Simulation summary

| compound | symmetry | theory | remark | result | observed |
|---|---|---|---|---|---|
| MgAg<sub>2</sub>SiTe<sub>4</sub> | I-42m, No. 121 | r²SCAN+rVV10 | - | density 5.25 g/cm³; energy above competing phases 30 meV/atom; cohesive energy 3.17 eV/atom | - |
| CrGeAsO6 | P42nm | r²SCAN+U | - | formation energy -1.9 eV/atom | - |
| Zn<sub>3</sub>P<sub>2</sub>O<sub>8</sub> | P2<sub>1</sub>/c, No. 14 | DFT-r2SCAN | - | density 4.40 g/cm³; energy above competing phases 17 meV/atom | Zn3P2O8 (monoclinic, C2/c): density = 3.83 g/cm³ |
| Sc<sub>6</sub>SeS<sub>4</sub> | C2/m, No. 12 | DFT-r2SCAN | - | density 3.76 g/cm³; energy above competing phases 31 meV/atom; cohesive energy 5.36 eV/atom; states at Fermi level 0.50 per eV per atom | - |
| (100) spinel Sc<sub>2</sub>ZnO<sub>4</sub> surface | - | DFT-r2SCAN | - | surface energy 1.2 J/m2 | - |
| K2CdTiSe4 | I-42m | r²SCANh | - | volume 28 Å³/atom | - |
| SnBe<sub>2</sub>P<sub>2</sub>Se | I-4m2, No. 119 | DFT-r2SCAN | - | bulk modulus 79 GPa | - |
| AlWTi<sub>2</sub> | P4/mmm, No. 123 | DFT-r2SCAN | - | net magnetic moment 0.0 μB/atom | - |
| Hf<sub>8</sub>C<sub>4</sub>N<sub>3</sub> | C2/m, No. 12 | DFT-r2SCAN | - | shear modulus 171 GPa; Young's modulus 414 GPa | - |
| Ga<sub>2</sub>GeAs<sub>2</sub> | R3m, No. 160 | DFT-HSE06 | - | theoretical least direct gap 1.15 eV | - |
| Cu<sub>2</sub>O<sub>3</sub> | Fdd2, No. 43 | r²SCAN+U | - | volume 10 Å³/atom | - |
| VSm<sub>3</sub>O<sub>7</sub> | C2/m, No. 12 | DFT-r2SCAN | 4f moments left out | net magnetic moment 0.0 μB/atom | - |
| CdHgTe<sub>2</sub> | I-42d, No. 122 | r²SCAN+rVV10 | - | density 6.81 g/cm³; energy above competing phases 5 meV/atom; cohesive energy 2.10 eV/atom | - |
| Ti<sub>4</sub>Ge<sub>2</sub>N<sub>7</sub> | P-3m1, No. 164 | DFT-r2SCAN | - | net magnetic moment 0.0 μB/atom | - |
| (01-12) Si<sub>19</sub>As<sub>4</sub> surface | P3m1, No. 156 | DFT-r2SCAN | - | surface energy 1.3 J/m2 | - |
| Mn<sub>4</sub>Sr<sub>7</sub>O<sub>15</sub> | I4/mmm, No. 139 | r²SCAN+U | - | bulk modulus 144 GPa | - |
| MoF<sub>3</sub> | R-3c, No. 167 | r²SCAN+U | - | bulk modulus 26 GPa | - |
| BaLiN | Pnma, No. 62 | r²SCAN+rVV10 | - | net magnetic moment 0.0 μB/atom | - |
| Ge2AsTe2 | R3m | DFT-HSE06 | - | theoretical band gap 0.3 eV | - |
| PbBi<sub>2</sub>Si<sub>3</sub>O<sub>12</sub>Te | P2<sub>1</sub>3, No. 198 | DFT-r2SCAN | - | volume 14 Å³/atom | - |
| RbErBeCl6 | P3 | r²SCAN+rVV10 | - | volume 29 Å³/atom | - |
| PrOs2 | P63/mmc | DFT-r2SCAN | - | shear modulus 38 GPa; Young's modulus 106 GPa | - |
| Ti<sub>7</sub>La<sub>4</sub>Pb<sub>4</sub>O<sub>24</sub> | Cmce, No. 64 | r²SCANh | - | theoretical least direct gap 3.14 eV; theoretical band gap with spin-orbit coupling 2.58 eV; density 6.90 g/cm³; energy above competing phases 25 meV/atom | - |
| K4Cu2O3 | C2/c | r²SCAN+U | - | bulk modulus 30 GPa | - |